Task: estimate the DFT (r2SCAN) result for monoclinic Y3Au2Ga4 [C2/m].
Answer: small-sphere absorption in water over the 400–700 nm range 17 μm²/μm³ and small-sphere absorption in water over the 700–1350 nm range 4.3 μm²/μm³

Q: What does DFT (r2SCAN) give for SrMg2PtZn [I4mm]?
A: The small-sphere absorption in water over the 400–700 nm range is 28 μm²/μm³ and the small-sphere absorption in water over the 700–1350 nm range is 4.3 μm²/μm³.